DFT results

GW (G₀W₀@r²SCAN) run on Li5 Nb1 O5 [C2/m, no. 12] finished: calculated smallest direct gap = 5.67 eV, QP renormalization factor Z_VBM = 0.76, CBM quasiparticle weight Z = 0.79, calculated band gap in the presence of spin-orbit coupling = 5.43 eV, calculated minimum direct band gap with spin-orbit coupling = 5.65 eV